Computed values

mBEEF run on MgSiPAs, (010) film, about 8 Å thick ({110} on the underlying tetragonal axes), with Sb for the outermost As finished: IP = 5.5 eV